[PBEsol] GaAl6SiAs8 in P1, close pair: shortest Si–Si distance = 4.042 angstrom
[PBEsol] triclinic In₃Sc₆Y₆Si₂N₁₃ in P1, triclinic, far pair: shortest Si–Si distance = 5.741 angstrom